monoclinic CaBiGaO$_5$ (No. 15) was studied in r²SCAN, where its 6s-projected electron count per Bi site in the occupied bands equals 1.0, its occupied Bi 6s band center relative to the valence band maximum equals -8.49 eV, its 6p-projected electron count per Bi site in the occupied bands equals 1.1, its occupied Bi 6p band center relative to the valence band maximum equals -3.75 eV, its 4s-projected electron count per Ga site in the occupied bands equals 0.5 and its occupied Ga 4s band center relative to the valence band maximum equals -5.42 eV.
orthorhombic Eu$_3$Sc$_2$O$_7$ (No. 36) was studied in r²SCAN, where its 2p-projected electron count per O site in the occupied bands equals 4.9 and its occupied O 2p band center relative to the Fermi level equals -3.29 eV.
orthorhombic Co$_5$RhAl$_6$ (No. 65) was studied in r²SCAN, where its 3d-projected electron count per Co site in the occupied bands equals 8.1, its occupied Co 3d band center relative to the Fermi level equals -2.07 eV, its 4d-projected electron count per Rh site in the occupied bands equals 8.5, its occupied Rh 4d band center relative to the Fermi level equals -3.62 eV, its 3p-projected electron count per Al site in the occupied bands equals 2.3 and its occupied Al 3p band center relative to the Fermi level equals -4.48 eV.
monoclinic LiPO$_2$F$_2$ (No. 15) was studied in r²SCAN, where its 3p-projected electron count per P site in the occupied bands equals 1.0, its occupied P 3p band center relative to the valence band maximum equals -4.64 eV, its 2p-projected electron count per O site in the occupied bands equals 5.1, its occupied O 2p band center relative to the valence band maximum equals -1.79 eV, its 2p-projected electron count per F site in the occupied bands equals 5.5 and its occupied F 2p band center relative to the valence band maximum equals -4.40 eV.
cubic Tl$_2$ThTeO$_6$ (No. 225) was studied in r²SCAN, where its 2p-projected electron count per O site in the occupied bands equals 4.9 and its occupied O 2p band center relative to the valence band maximum equals -2.77 eV.
Cs2PaAt6 (Fm-3m) was studied in r2SCAN+rVV10, where its 6p-projected electron count per At site in the occupied bands equals 5.3 and its occupied At 6p band center relative to the valence band maximum equals -2.43 eV.
Within r²SCAN, orthorhombic Mg$_2$Zn$_2$Ga (No. 71) is found to have a 3d-projected electron count per Zn site in the occupied bands of 10, an occupied Zn 3d band center relative to the Fermi level of -8.11 eV, a 4s-projected electron count per Ga site in the occupied bands of 1.6, an occupied Ga 4s band center relative to the Fermi level of -7.10 eV, a 4p-projected electron count per Ga site in the occupied bands of 3.7 and an occupied Ga 4p band center relative to the Fermi level of -3.39 eV.
tetragonal VMn$_2$Rh (No. 123) was studied in r²SCAN, where its 3d-projected electron count per V site in the occupied bands equals 3.9, its occupied V 3d band center relative to the Fermi level equals -1.59 eV, its 3d-projected electron count per Mn site in the occupied bands equals 5.7, its occupied Mn 3d band center relative to the Fermi level equals -2.39 eV, its 4d-projected electron count per Rh site in the occupied bands equals 8.4 and its occupied Rh 4d band center relative to the Fermi level equals -2.74 eV.
Nb5VMo6 (Immm) was studied in r²SCAN, where its 4d-projected electron count per Nb site in the occupied bands equals 4.2, its occupied Nb 4d band center relative to the Fermi level equals -2.15 eV, its 3d-projected electron count per V site in the occupied bands equals 3.8, its occupied V 3d band center relative to the Fermi level equals -1.46 eV, its 4d-projected electron count per Mo site in the occupied bands equals 5.3 and its occupied Mo 4d band center relative to the Fermi level equals -2.03 eV.
Within r²SCAN, Rb2NaBiF6 (Fm-3m) is found to have a 4p-projected electron count per Rb site in the occupied bands of 6.0, an occupied Rb 4p band center relative to the valence band maximum of -8.99 eV, a 6s-projected electron count per Bi site in the occupied bands of 1.8, an occupied Bi 6s band center relative to the valence band maximum of -7.11 eV, a 6p-projected electron count per Bi site in the occupied bands of 1.0 and an occupied Bi 6p band center relative to the valence band maximum of -4.06 eV.
SnVF4 (C2/c) was studied in r2SCAN+U, where its 5s-projected electron count per Sn site in the occupied bands equals 1.8, its occupied Sn 5s band center relative to the valence band maximum equals -5.64 eV, its 5p-projected electron count per Sn site in the occupied bands equals 0.7, its occupied Sn 5p band center relative to the valence band maximum equals -6.77 eV, its 3d-projected electron count per V site in the occupied bands equals 3.4 and its occupied V 3d band center relative to the valence band maximum equals -0.78 eV.
LaFe6Si6 (P6/mmm) was studied in r²SCAN, where its 5d-projected electron count per La site in the occupied bands equals 3.0, its occupied La 5d band center relative to the Fermi level equals -3.77 eV, its 4f-projected electron count per La site in the occupied bands equals 0.2, its occupied La 4f band center relative to the Fermi level equals -2.66 eV, its 3d-projected electron count per Fe site in the occupied bands equals 6.8 and its occupied Fe 3d band center relative to the Fermi level equals -2.82 eV.
MgTi (Pmmn) was studied in r²SCAN, where its 3d-projected electron count per Ti site in the occupied bands equals 3.0 and its occupied Ti 3d band center relative to the Fermi level equals -1.14 eV.
hexagonal SrLa$_2$Au$_6$ (No. 191) was studied in r²SCAN, where its 5d-projected electron count per La site in the occupied bands equals 2.1, its occupied La 5d band center relative to the Fermi level equals -2.83 eV, its 4f-projected electron count per La site in the occupied bands equals 0.2, its occupied La 4f band center relative to the Fermi level equals -2.33 eV, its 5d-projected electron count per Au site in the occupied bands equals 9.7 and its occupied Au 5d band center relative to the Fermi level equals -4.64 eV.
Lu2Te3 (Fddd) was studied in r2SCAN+rVV10, where its 5d-projected electron count per Lu site in the occupied bands equals 2.0, its 4f-projected electron count per Lu site in the occupied bands equals 14, its occupied Lu 4f band center relative to the valence band maximum equals -5.23 eV, its 5s-projected electron count per Te site in the occupied bands equals 1.7, its occupied Te 5s band center relative to the valence band maximum equals -10.78 eV and its 5p-projected electron count per Te site in the occupied bands equals 4.5.
Within r²SCAN, Pd3Au2In3 (P63/mcm) is found to have a 4d-projected electron count per Pd site in the occupied bands of 9.4, an occupied Pd 4d band center relative to the Fermi level of -3.12 eV, a 5d-projected electron count per Au site in the occupied bands of 9.7, an occupied Au 5d band center relative to the Fermi level of -4.48 eV, a 5s-projected electron count per In site in the occupied bands of 1.2 and an occupied In 5s band center relative to the Fermi level of -5.77 eV.
Within r²SCAN, tetragonal CuMnGaS$_4$ (No. 91) is found to have a 3d-projected electron count per Cu site in the occupied bands of 9.6, an occupied Cu 3d band center relative to the valence band maximum of -2.18 eV, a 3d-projected electron count per Mn site in the occupied bands of 5.3, an occupied Mn 3d band center relative to the valence band maximum of -3.74 eV, a 4s-projected electron count per Ga site in the occupied bands of 1.0 and an occupied Ga 4s band center relative to the valence band maximum of -7.75 eV.
Within r2SCAN+U, rhombohedral Ba$_4$Mn$_3$TiO$_{12}$ (No. 166) is found to have a 2p-projected electron count per O site in the occupied bands of 5.1 and an occupied O 2p band center relative to the valence band maximum of -2.14 eV.
tetragonal Pa$_3$N$_4$Se (No. 123) was studied in r²SCAN, where its 6d-projected electron count per Pa site in the occupied bands equals 1.8, its occupied Pa 6d band center relative to the Fermi level equals -4.61 eV, its 5f-projected electron count per Pa site in the occupied bands equals 1.6, its occupied Pa 5f band center relative to the Fermi level equals -2.95 eV, its 2p-projected electron count per N site in the occupied bands equals 3.7 and its occupied N 2p band center relative to the Fermi level equals -3.96 eV.
tetragonal MgPd$_9$Sn$_2$ (No. 123) was studied in r²SCAN, where its 4d-projected electron count per Pd site in the occupied bands equals 9.4, its occupied Pd 4d band center relative to the Fermi level equals -2.60 eV, its 5s-projected electron count per Sn site in the occupied bands equals 1.4, its occupied Sn 5s band center relative to the Fermi level equals -7.49 eV, its 5p-projected electron count per Sn site in the occupied bands equals 2.4 and its occupied Sn 5p band center relative to the Fermi level equals -4.22 eV.
monoclinic PtIn$_5$ (No. 11) was studied in r²SCAN, where its 5d-projected electron count per Pt site in the occupied bands equals 9.0, its occupied Pt 5d band center relative to the Fermi level equals -3.61 eV, its 5s-projected electron count per In site in the occupied bands equals 1.2, its occupied In 5s band center relative to the Fermi level equals -5.26 eV, its 5p-projected electron count per In site in the occupied bands equals 1.9 and its occupied In 5p band center relative to the Fermi level equals -3.65 eV.
CrFeAs2 (Pnnm) was studied in r²SCAN, where its 3d-projected electron count per Cr site in the occupied bands equals 5.0, its occupied Cr 3d band center relative to the Fermi level equals -2.44 eV, its 3d-projected electron count per Fe site in the occupied bands equals 6.6, its occupied Fe 3d band center relative to the Fermi level equals -3.17 eV, its 4s-projected electron count per As site in the occupied bands equals 1.7 and its occupied As 4s band center relative to the Fermi level equals -11.64 eV.
Within r2SCAN+rVV10, Rb2SeBr6 (Fm-3m) is found to have a 4p-projected electron count per Rb site in the occupied bands of 6.0, an occupied Rb 4p band center relative to the valence band maximum of -9.26 eV, a 4p-projected electron count per Se site in the occupied bands of 3.2, a 4p-projected electron count per Br site in the occupied bands of 5.4 and an occupied Br 4p band center relative to the valence band maximum of -1.31 eV.
Y2MgNiO6 (R-3) was studied in r2SCAN+U, where its 4d-projected electron count per Y site in the occupied bands equals 1.2, its occupied Y 4d band center relative to the valence band maximum equals -2.66 eV, its 3d-projected electron count per Ni site in the occupied bands equals 7.9, its occupied Ni 3d band center relative to the valence band maximum equals -3.79 eV, its 2p-projected electron count per O site in the occupied bands equals 5.0 and its occupied O 2p band center relative to the valence band maximum equals -2.28 eV.
Within r2SCAN+rVV10, triclinic C$_5$H$_9$N$_3$S (No. 2) is found to have a 3p-projected electron count per S site in the occupied bands of 4.5 and an occupied S 3p band center relative to the valence band maximum of -1.43 eV.
monoclinic Pd$_6$ZnAs$_2$ (No. 12) was studied in r²SCAN, where its 4d-projected electron count per Pd site in the occupied bands equals 9.3, its occupied Pd 4d band center relative to the Fermi level equals -2.89 eV, its 3d-projected electron count per Zn site in the occupied bands equals 10, its occupied Zn 3d band center relative to the Fermi level equals -7.55 eV, its 4s-projected electron count per As site in the occupied bands equals 1.7 and its occupied As 4s band center relative to the Fermi level equals -11.46 eV.
triclinic C$_{12}$H$_{10}$N$_2$S$_6$ (No. 2) was studied in r2SCAN+rVV10, where its 2p-projected electron count per C site in the occupied bands equals 2.6, its occupied C 2p band center relative to the valence band maximum equals -6.16 eV, its 1s-projected electron count per H site in the occupied bands equals 0.7, its occupied H 1s band center relative to the valence band maximum equals -6.13 eV, its 2p-projected electron count per N site in the occupied bands equals 3.4 and its occupied N 2p band center relative to the valence band maximum equals -5.21 eV.
Within r²SCAN, cubic MgIrPtGa (No. 216) is found to have a 4p-projected electron count per Ga site in the occupied bands of 2.5 and an occupied Ga 4p band center relative to the Fermi level of -4.88 eV.
Within r²SCAN, trigonal TaGeSi (No. 153) is found to have a 3p-projected electron count per Si site in the occupied bands of 2.7 and an occupied Si 3p band center relative to the Fermi level of -4.49 eV.
Within r²SCAN, Pt5AlSi (P4/mmm) is found to have a 5d-projected electron count per Pt site in the occupied bands of 9.0, an occupied Pt 5d band center relative to the Fermi level of -3.44 eV, a 3p-projected electron count per Al site in the occupied bands of 2.1, an occupied Al 3p band center relative to the Fermi level of -4.73 eV, a 3p-projected electron count per Si site in the occupied bands of 2.9 and an occupied Si 3p band center relative to the Fermi level of -4.84 eV.
MgNi2Zn (P4/mmm) was studied in r²SCAN, where its 3d-projected electron count per Ni site in the occupied bands equals 9.1, its occupied Ni 3d band center relative to the Fermi level equals -1.72 eV, its 3d-projected electron count per Zn site in the occupied bands equals 10 and its occupied Zn 3d band center relative to the Fermi level equals -7.34 eV.
cubic CoNiZnGa (No. 216) was studied in r²SCAN, where its 4s-projected electron count per Ga site in the occupied bands equals 1.3, its occupied Ga 4s band center relative to the Fermi level equals -7.63 eV, its 4p-projected electron count per Ga site in the occupied bands equals 2.9 and its occupied Ga 4p band center relative to the Fermi level equals -4.14 eV.